crystal & space group & case & functional & remark & result \\
\hline
LaRhBN & P4/nmm & (001) surface, 22.4 Å film & DFT-HSE06 & doubtful: it includes the strain energy of another functional's geometry & specific surface energy 0.98 J m-2 \\
Ti5N2 & P-1 & neutral missing titanium atom (site 2 of 3), 28-atom cell, N-rich & DFT-PBEsol & - & formation enthalpy 1.89 eV \\
CaAg2Se2 & P-3m1 & (11-20) surface, 8.6 Å film & DFT-r2SCAN & - & electron affinity (EA) 3.62 eV \\
TiTaCr4 & F-43m & hafnium at the titanium position, 1 in 4 & DFT-HSE06 & - & substitution energy E_sub 0.31 eV \\
TiF & - & Br substituting for F in a sheet, 1 in 18 & DFT (LDA) & doubtful & electron work function 4.48 eV \\
Nb4GaSb2 & I4/mcm & (101) surface, 11.2 Å film & DFT-HSE06 & - & electron work function 3.96 eV \\
TaNbMo2 & Pmmm & neutral Ta-on-Mo antisite (next to 4 Mo and 4 Ta), 32-atom cell & AM05 & - & density of states N(E) averaged over approximately EF ± 0.4 eV 0.748 states/eV per atom \\
Cu2In2Sb & C2/m & (100) surface, 17.2 Å film & DFT (LDA) & - & density of states N(E) averaged over approximately EF ± 0.2 eV 0.383 states/eV per atom \\
ordered Zr0.5Ti0.5N & P4mm & - & MGGAC & - & density of states N(E) averaged over approximately EF ± 0.4 eV 0.391 states/eV per atom \\
Nb2Ru & P-3m1 & (10-10) surface, 15.6 Å film & DFT-PBEsol & - & specific surface energy 2.83 J m-2 \\
VRh8 & I4/mmm & (110) surface, 11.3 Å film & DFT-r2SCAN & - & electron work function 4.83 eV \\
beta-NaFeO2-type magnesium silicon nitride & - & gold at the silicon position, 12.5% Au & DFT-r2SCAN & - & net spin magnetization integrated over the cell 3 μ_B; maximum site-projected spin moment 0.644 μ_B \\